First-principles data

Crystal & Space group & System & Method & Energy relative to the unstrained cell [meV/atom] & Mean in-plane stress, positive in tension [GPa] \\
\hline
AgCuGa$_2$Se$_4$ & I-4, No. 82 & under biaxial strain of +2% in the (001) plane, other dimensions fixed & GGA-PBE & 6.689 & 2.164 \\
monoclinic ZrO2 & P21/c & +1.5% biaxial strain in the (001) plane & GGA-PBE & 5.719 & 5.237 \\